Compound	Case	Method	Remark	Result
isolated slab with 5 metal-atom layers built from bulk Fm-3m ZrO2 in the (111) orientation	2 × (O → 2 F) per face per cell, cell area 45 Å²	r2SCAN on r2SCAN+rVV10 geometries	not checked against measurements; the film left that phase as it relaxed, and what it became depends on the search	area-normalized excess energy ΔE/2A (average of both faces, relative to the crystal and free HF and H2O at 0 K) -0.703 J/m2; total energy referenced to the monoclinic (P21/c) bulk crystal and isolated HF and H2O at T = 0 K -28.4 meV per cation; absolute difference in E_vac between the top and bottom surfaces 0.00 eV
a free-standing (001) film of 6 cation layers cut from polar orthorhombic (Pca21) Hf0.5Zr0.5O2	polar axis c, Hf and Zr in alternate planes, with 1 HCl taken up on each face per 26 Å² cell, faces named by its polarization as cut	one-shot HSE06 on r2SCAN+rVV10 orbitals and geometries	not checked against measurements; the film left that phase as it relaxed, and what it became depends on the search	surface excess energy per unit area relative to the parent crystal and gaseous HCl at 0 K, averaged over both sides 0.238 J/m2; excess energy over the bulk monoclinic (P21/c) polymorph and free HCl molecules at 0 K 132.2 meV per cation